Computed values

With r2SCAN meta-GGA, we obtain for an O atom (bonded to 2 In and 1 Ga; 2.51 Å from the defect) at an O vacancy (charge +2; the missing O was bonded to 1 In and 2 Ga; nearest metals In at 2.1 Å, Ga at 2.6 Å, Ga at 2.7 Å, Zn at 3.2 Å and In at 3.3 Å) in amorphous In-Ga-Zn oxide (In:Ga:Zn = 2:1:1) (remark: not checked against measurements; a learned potential made the glass; without the cell's charged background, about 0.2 eV higher per unit of positive charge; with the core hole its sign may differ) an initial-state ΔBE(O 1s) vs. the O mean in the defect-free film of -0.15 eV and a ΔEB(O 1s, initial state) with respect to the same site in the defect-free cell of -0.06 eV.

With r2SCAN meta-GGA, we obtain for an O atom (bonded to 2 In, 1 Ga and 1 Zn; 2.66 Å from the defect) at interstitial H (charge -1; as H on metal; nearest metals Ga at 1.6 Å, In at 2.5 Å, In at 2.5 Å, Zn at 2.6 Å and Ga at 2.6 Å) in amorphous InGaZnO4 of low density (5.53 g/cm³) (remark: not checked against measurements; a learned potential made the glass; usually not the lowest form at this charge; without the cell's charged background, about 0.2 eV higher per unit of positive charge; with the core hole its sign may differ) an initial-state ΔBE(O 1s) vs. the O mean in the defect-free film of -0.08 eV and a ΔEB(O 1s, initial state) with respect to the same site in the defect-free cell of -0.10 eV.

Calculations on an O atom (bonded to 3 In and 1 Zn; 3.21 Å from the defect) at an O vacancy (charge 0; the missing O was bonded to 3 In and 1 Zn; nearest metals In at 1.8 Å, Zn at 1.8 Å, In at 2.5 Å, In at 3.1 Å and Zn at 3.6 Å) in a-InGaZnO (In:Ga:Zn = 4:2:3) with r2SCAN meta-GGA (remark: not checked against measurements; a learned potential made the glass; with the core hole its sign may differ) yield an initial-state ΔBE(O 1s) vs. the O mean in the defect-free film of -0.44 eV and a ΔEB(O 1s, initial state) with respect to the same site in the defect-free cell of -0.08 eV.

Calculations on an O atom (bonded to 1 Ga and 3 Zn; 2.99 Å from the defect) at an O vacancy (charge 0; the missing O was bonded to 1 Ga and 3 Zn; nearest metals Ga at 1.6 Å, Zn at 1.6 Å, Zn at 1.9 Å, Zn at 2.5 Å and Zn at 3.3 Å) in a-InGaZnO (In:Ga:Zn = 1:3:6) with r2SCAN meta-GGA (remark: not checked against measurements; a learned potential made the glass; with the core hole its sign may differ) yield an initial-state ΔBE(O 1s) vs. the O mean in the defect-free film of 0.00 eV and a ΔEB(O 1s, initial state) with respect to the same site in the defect-free cell of 0.01 eV.

With r2SCAN meta-GGA, we obtain for an O atom (bonded to 3 Ga; 2.77 Å from the defect) at an O vacancy holding one H (charge -1; as H on metal; the missing O was bonded to 2 Ga and 1 Zn; nearest metals Ga at 1.3 Å, Ga at 2.0 Å, Zn at 2.1 Å, Ga at 3.1 Å and Ga at 3.3 Å) in amorphous ternary oxide containing gallium and zinc in a mole ratio of 2 to 1 (remark: not checked against measurements; a learned potential made the glass; metals trap two of the electrons, and in HSE06 such forms are almost never as stable as charge +1; without the cell's charged background, about 0.2 eV higher per unit of positive charge; with the core hole its sign may differ) an initial-state ΔBE(O 1s) vs. the O mean in the defect-free film of 0.45 eV and a ΔEB(O 1s, initial state) with respect to the same site in the defect-free cell of -0.05 eV.

With r2SCAN meta-GGA, we obtain for an O atom (bonded to 2 In and 1 Ga; 3.26 Å from the defect) at an O vacancy (charge 0; the missing O was bonded to 2 In and 1 Ga; nearest metals In at 1.8 Å, In at 2.3 Å, Ga at 2.6 Å, Ga at 3.0 Å and Ga at 3.3 Å) in amorphous In-Ga-Zn oxide (In:Ga:Zn = 3:2:1) (remark: not checked against measurements; a learned potential made the glass; it may ionize in a larger cell; with the core hole its sign may differ) an initial-state ΔBE(O 1s) vs. the O mean in the defect-free film of -0.27 eV and a ΔEB(O 1s, initial state) with respect to the same site in the defect-free cell of 0.16 eV.

Calculations on an O atom (bonded to 1 Ga and 3 Zn; 2.46 Å from the defect) at interstitial H (charge -1; as a hydroxyl; nearest metals Ga at 2.4 Å, Zn at 2.4 Å, Zn at 2.6 Å, Zn at 2.7 Å and Zn at 2.9 Å) in a-InGaZnO (In:Ga:Zn = 2:1:2) with r2SCAN meta-GGA (remark: not checked against measurements; a learned potential made the glass; metals trap two of the electrons, and in HSE06 such forms are almost never as stable as charge +1; includes a lasting rearrangement of the glass; without the cell's charged background, about 0.2 eV higher per unit of positive charge; with the core hole its sign may differ) yield an initial-state ΔBE(O 1s) vs. the O mean in the defect-free film of -0.48 eV and a ΔEB(O 1s, initial state) with respect to the same site in the defect-free cell of -0.68 eV.

Calculations on an O atom (bonded to 1 Ga and 2 Zn; to 1 In, 1 Ga and 1 Zn without the defect; 2.22 Å from the defect) at an O vacancy (charge 0; the missing O was bonded to 1 In, 1 Ga and 2 Zn; nearest metals Ga at 1.5 Å, In at 2.0 Å, Zn at 2.1 Å, Zn at 2.8 Å and Zn at 2.9 Å) in amorphous In-Ga-Zn oxide (In:Ga:Zn = 5:1:6) with r2SCAN meta-GGA (remark: not checked against measurements; a learned potential made the glass; with the core hole its sign may differ) yield an initial-state ΔBE(O 1s) vs. the O mean in the defect-free film of -0.55 eV and a ΔEB(O 1s, initial state) with respect to the same site in the defect-free cell of -0.39 eV.

With r2SCAN meta-GGA, we obtain for an O atom (bonded to 2 In and 2 Zn; 3.19 Å from the defect) at interstitial H (charge +1; as a hydroxyl; nearest metals In at 2.3 Å, Zn at 2.5 Å, In at 2.6 Å, In at 2.6 Å and In at 2.9 Å) in amorphous ternary oxide containing indium and zinc in a mole ratio of 1 to 1 (remark: not checked against measurements; a learned potential made the glass; without the cell's charged background, about 0.2 eV higher per unit of positive charge; with the core hole its sign may differ) an initial-state ΔBE(O 1s) vs. the O mean in the defect-free film of 0.40 eV and a ΔEB(O 1s, initial state) with respect to the same site in the defect-free cell of 0.12 eV.

Calculations on an O atom (bonded to 2 In and 2 Ga; 3.71 Å from the defect) at interstitial H (charge +1; as a hydroxyl; nearest metals Ga at 2.4 Å, Ga at 2.4 Å, Ga at 2.7 Å, Ga at 2.8 Å and Ga at 3.0 Å) in amorphous In-Ga oxide (In:Ga = 1:2) with r2SCAN meta-GGA (remark: not checked against measurements; a learned potential made the glass; includes a lasting rearrangement of the glass; without the cell's charged background, about 0.2 eV higher per unit of positive charge; with the core hole its sign may differ) yield an initial-state ΔBE(O 1s) vs. the O mean in the defect-free film of 0.04 eV and a ΔEB(O 1s, initial state) with respect to the same site in the defect-free cell of 0.16 eV.

Calculations on an O atom (bonded to 4 In; 3.08 Å from the defect) at interstitial H (charge -1; as H on metal; nearest metals Zn at 1.8 Å, In at 1.9 Å, Zn at 2.5 Å, In at 2.7 Å and Ga at 3.3 Å) in a-InGaZnO (In:Ga:Zn = 3:1:2) with r2SCAN meta-GGA (remark: not checked against measurements; a learned potential made the glass; usually not the lowest form at this charge; includes a lasting rearrangement of the glass; without the cell's charged background, about 0.2 eV higher per unit of positive charge; with the core hole its sign may differ) yield an initial-state ΔBE(O 1s) vs. the O mean in the defect-free film of -0.23 eV and a ΔEB(O 1s, initial state) with respect to the same site in the defect-free cell of -0.01 eV.

With r2SCAN meta-GGA, we obtain for an O atom (bonded to 4 In; 3.42 Å from the defect) at an O vacancy (charge +2; the missing O was bonded to 3 In; nearest metals In at 2.2 Å, In at 2.2 Å, In at 2.8 Å, In at 3.3 Å and In at 3.6 Å) in amorphous ternary oxide containing indium and zinc in a mole ratio of 2 to 1 (remark: not checked against measurements; a learned potential made the glass; includes a lasting rearrangement of the glass; without the cell's charged background, about 0.2 eV higher per unit of positive charge; with the core hole its sign may differ) an initial-state ΔBE(O 1s) vs. the O mean in the defect-free film of 0.16 eV and a ΔEB(O 1s, initial state) with respect to the same site in the defect-free cell of 0.10 eV.

Calculations on an O atom (bonded to 1 Ga and 3 Zn; 3.21 Å from the defect) at interstitial H (charge +1; as a hydroxyl; nearest metals Zn at 2.3 Å, Ga at 2.4 Å, Ga at 2.8 Å, Zn at 3.0 Å and Zn at 3.1 Å) in amorphous Ga-Zn oxide (Ga:Zn = 1:2) with r2SCAN meta-GGA (remark: not checked against measurements; a learned potential made the glass; includes a lasting rearrangement of the glass; without the cell's charged background, about 0.2 eV higher per unit of positive charge; with the core hole its sign may differ) yield an initial-state ΔBE(O 1s) vs. the O mean in the defect-free film of -0.36 eV and a ΔEB(O 1s, initial state) with respect to the same site in the defect-free cell of 0.08 eV.

Calculations on an O atom (bonded to 3 Ga; 2.82 Å from the defect) at an O vacancy holding one H (charge -1; as H on metal; the missing O was bonded to 3 Ga; nearest metals Ga at 1.6 Å, Ga at 1.8 Å, Ga at 2.1 Å, Ga at 3.4 Å and Ga at 3.6 Å) in a-InGaZnO (In:Ga:Zn = 1:3:2) with r2SCAN meta-GGA (remark: not checked against measurements; a learned potential made the glass; metals trap two of the electrons, and in HSE06 such forms are almost never as stable as charge +1; without the cell's charged background, about 0.2 eV higher per unit of positive charge; with the core hole its sign may differ) yield an initial-state ΔBE(O 1s) vs. the O mean in the defect-free film of -0.35 eV and a ΔEB(O 1s, initial state) with respect to the same site in the defect-free cell of -0.10 eV.

With r2SCAN meta-GGA, we obtain for an O atom (bonded to 4 In; 2.83 Å from the defect) at interstitial H (charge -1; as a hydroxyl; nearest metals In at 2.4 Å, In at 2.5 Å, Ga at 2.8 Å, In at 2.9 Å and In at 3.0 Å) in amorphous ternary oxide containing indium and gallium in a mole ratio of 1 to 1 (remark: not checked against measurements; a learned potential made the glass; it may ionize in a larger cell; metals trap two of the electrons, and in HSE06 such forms are almost never as stable as charge +1; includes a lasting rearrangement of the glass; without the cell's charged background, about 0.2 eV higher per unit of positive charge; with the core hole its sign may differ) an initial-state ΔBE(O 1s) vs. the O mean in the defect-free film of -0.34 eV and a ΔEB(O 1s, initial state) with respect to the same site in the defect-free cell of -0.40 eV.

With r2SCAN meta-GGA, we obtain for an O atom (bonded to 2 Ga and 1 Zn; 3.32 Å from the defect) at an O vacancy (charge 0; the missing O was bonded to 1 Ga and 3 Zn; nearest metals Zn at 1.5 Å, Ga at 1.7 Å, Zn at 1.8 Å, Zn at 2.5 Å and Ga at 3.3 Å) in amorphous ternary oxide containing gallium and zinc in a mole ratio of 1 to 1 (remark: not checked against measurements; a learned potential made the glass; with the core hole its sign may differ) an initial-state ΔBE(O 1s) vs. the O mean in the defect-free film of -0.33 eV and a ΔEB(O 1s, initial state) with respect to the same site in the defect-free cell of -0.05 eV.

Calculations on an O atom (bonded to 3 In; 3.04 Å from the defect) at an O vacancy holding one H (charge -1; as H on metal; the missing O was bonded to 4 In; nearest metals In at 1.7 Å, In at 1.9 Å, In at 2.2 Å, In at 3.1 Å and In at 3.7 Å) in a-InGaZnO (In:Ga:Zn = 10:1:1) with r2SCAN meta-GGA (remark: not checked against measurements; a learned potential made the glass; it may ionize in a larger cell; metals trap two of the electrons, and in HSE06 such forms are almost never as stable as charge +1; without the cell's charged background, about 0.2 eV higher per unit of positive charge; with the core hole its sign may differ) yield an initial-state ΔBE(O 1s) vs. the O mean in the defect-free film of -0.61 eV and a ΔEB(O 1s, initial state) with respect to the same site in the defect-free cell of -0.07 eV.

Calculations on an O atom (bonded to 4 In; 3.48 Å from the defect) at interstitial H (charge -1; as a hydroxyl; nearest metals In at 2.5 Å, In at 2.6 Å, In at 2.6 Å, In at 2.7 Å and In at 3.0 Å) in amorphous ternary oxide containing indium and zinc in a mole ratio of 5 to 1 with r2SCAN meta-GGA (remark: not checked against measurements; a learned potential made the glass; it may ionize in a larger cell; metals trap two of the electrons, and in HSE06 such forms are almost never as stable as charge +1; includes a lasting rearrangement of the glass; without the cell's charged background, about 0.2 eV higher per unit of positive charge; with the core hole its sign may differ) yield an initial-state ΔBE(O 1s) vs. the O mean in the defect-free film of 0.09 eV and a ΔEB(O 1s, initial state) with respect to the same site in the defect-free cell of 0.04 eV.

Calculations on an O atom (bonded to 1 In, 1 Ga and 2 Zn; 3.21 Å from the defect) at interstitial H (charge -1; as a hydroxyl; nearest metals Ga at 2.4 Å, In at 2.5 Å, Ga at 2.8 Å, Ga at 2.9 Å and In at 3.0 Å) in a-InGaZnO (In:Ga:Zn = 1:2:1) with r2SCAN meta-GGA (remark: not checked against measurements; a learned potential made the glass; it may ionize in a larger cell; metals trap two of the electrons, and in HSE06 such forms are almost never as stable as charge +1; includes a lasting rearrangement of the glass; without the cell's charged background, about 0.2 eV higher per unit of positive charge; with the core hole its sign may differ) yield an initial-state ΔBE(O 1s) vs. the O mean in the defect-free film of 0.19 eV and a ΔEB(O 1s, initial state) with respect to the same site in the defect-free cell of 0.44 eV.